HSE gives CuZnInSe3 (space group Cm) a calculated minimum direct energy gap of 0.426 eV. GGA-PBEsol predicts that Mg3CoAu2 (space group P4/mmm) has a calculated VBM–CBM gap of 0.0 eV. LDA predicts that Cd6S4SeTe (space group Cm) (remark: doubtful: it includes the strain energy of another functional's geometry) has a ΔHf of -0.6 eV atom⁻¹. HSE gives K2InGaTe4 (space group C2) a volume of 39 Å^3/atom. LDA gives MgHg₅SeTe₅ (space group P3m1, no. 156) a calculated VBM–CBM gap of 0.0 eV. HSE gives ScRhPb (space group Pnma) an electronic density of states near the Fermi level (within about 0.4 eV) of 0.298 states/eV per atom. GGA-PBEsol predicts that FeNi6 (space group R-3m) has a volume of 10 Å^3/atom. r²SCAN gives Ca₃Cu₂Cd₂P₄ (space group P3̄m1, no. 164) a volume of 20 Å^3/atom.